Sr4ZnO5 (space group I4, no. 79); EV93 (remark: doubtful); hole conductivity effective mass (directional harmonic mean) 1.702 m0
MgAg2Mn2O6 (space group R-3, no. 148); DFT-PBEsol; computed energy gap 1.14 eV
CrPt4Ni3 (space group I4/mmm), -3.6% uniaxial strain along [001]; DFT-r2SCAN (remark: doubtful); V/N 13.3 Å3/atom
Rh10SnGe5 (space group Pm, no. 6), +3% (001) biaxial strain; DFT-r2SCAN; longest Sn bond length in the first coordination shell 3.280 angstrom; lattice strain perpendicular to the (001) planes -3.385 %
CsSbSeTe (space group R3m); DFT-r2SCAN; m_e* 0.17 m0
Au6CdBi (space group Pmm2); MS-PBEl; V/N 18.9 Å3/atom
Cr3Au (space group Pm-3n, no. 223); BEEF-vdW; V/N 13.2 Å3/atom
Ta4Pt3 (space group P6/mmm, no. 191); WC; V/N 16.6 Å3/atom